Computed values

We ran r2SCAN meta-GGA on Ta at the (202̄1)[12̄10] symmetric tilt grain boundary in hcp Ru (taking the place of ruthenium atoms, 1.39 solute atoms per square nanometre) and found that its shortest Ta-Ru distance is 2.69 Å, its Bader charge of the Ta solute is 1.41 e and its expansion normal to the boundary, relative to the clean one is 0.03 Å.